Calculated properties

When the (010) surface of Cu2CdIn2Se5 [Cm] (8.3 Å film) is calculated with DFT (r2SCAN), the mean nearest-neighbour (NN) spacing is 2.456 Å, the slab thickness d between the centres of the outermost atoms is 7.006 Å and the shortest interatomic distance is 2.349 Å. We ran r2SCAN+rVV10 on a Hg_{Zn} center (site 1 of 2) in magnesium cadmium zinc oxide (Mg2CdZn2O5) [Imm2] (1 in every 10 substituted) (remark: doubtful: it includes the strain energy of another functional's geometry) and found that its substitution energy is 2.8 eV. When a (101)-oriented surface of barium iridium boride (BaIr2B2) [I4/mmm] (film thickness 7.4 Å) is calculated with DFT (r2SCAN), the specific surface energy is 1.4 J/m^2. We ran hybrid DFT (HSE06) on an Al_{As}^{×} center (next to 1 Al, 1 Ga and 2 In) in indium gallium aluminum arsenide (In2GaAl3As6) [P31m] (36-atom simulation cell) and found that its calculated maximum gap around the Fermi energy is 0.765 eV and its calculated energy gap between occupied and unoccupied states is 0.000 eV. We ran DFT-PBEsol on barium niobium oxide (Ba2Nb2O7) [C2/m] and found that its speed of sound (shear waves, polycrystal) is 1.891 km/s and its ΘD (elastic) is 233.8 K. We ran hybrid DFT (HSE06) on a Mn_{Li} center in cesium lithium mercury telluride (CsLiHgTe2) [I-4m2] (1 in every 5 substituted) (remark: doubtful: the moment doesn't fit the electron count, so bands are partly filled on this k-mesh) and found that its calculated maximum gap around the Fermi energy is 1.135 eV, its calculated energy gap between occupied and unoccupied states is 0.000 eV, its total spin moment per cell is 4.504 μB and its maximum site-projected spin moment is 4.472 μB. We ran DFT-PBEsol on magnesium cadmium telluride (MgCdTe2) [Cm] and found that its electron effective mass is 0.12 m_e. When a P_{S} center (4-fold site) in palladium sulfide (Pd3S8) [R-3] (1 in every 24 substituted) is calculated with DFT (r2SCAN), the substitution energy is -0.4 eV. When a neutral In-on-Pd antisite in PdNiIn2Bi [P3m1] (30-atom cell) is calculated with DFT-PBEsol, the average DOS within approximately ±0.4 eV of the Fermi level is 0.458 states/eV per atom. When Na substituting for Co in Co2B [I4/mcm] (1 in 16) is calculated with hybrid DFT (HSE06) (remark: doubtful: the cell isn't fully relaxed), the substitution energy is 2.4 eV. We ran DFT (r2SCAN) on a Pd_{Ir} center in Cr-Ir compound CrIr [P-6m2] (1 in every 18 substituted) and found that its average DOS within approximately ±0.4 eV of the Fermi level is 0.914 states/eV per atom. When a (110)-oriented surface of V-Mo compound VMo [Fd-3m] (film thickness 8.6 Å) is calculated with r2SCAN+D3(BJ)-ATM, the E_vac − EF is 4.7 eV. We ran DFT-PBEsol on Al2Ga3P4Sb (010) [Cm] (film thickness 7.9 Å) (remark: doubtful: the cell isn't fully relaxed) and found that its valence band maximum below the vacuum level is 5.3 eV. When lanthanum iridium rhodium antimonide (LaIrRhSb2) [P4/nmm] is calculated with DFT (r2SCAN), the lattice parameter a is 4.603 Å, the c lattice constant is 10.35 Å, the calculated density is 10.27 g cm⁻³, the mean nearest-neighbour (NN) spacing is 2.787 Å and the shortest interatomic distance is 2.607 Å. We ran DFT (LDA) on a (010)-oriented surface of Ti-Al compound TiAl2 [Pmmn] (film thickness 9.4 Å) and found that its E_vac − EF is 3.8 eV. When a (11-20)-oriented surface of strontium titanium oxide (SrTiO3) [R-3] (film thickness 5.4 Å) is calculated with DFT (r2SCAN), the specific surface energy is 0.7 J/m^2.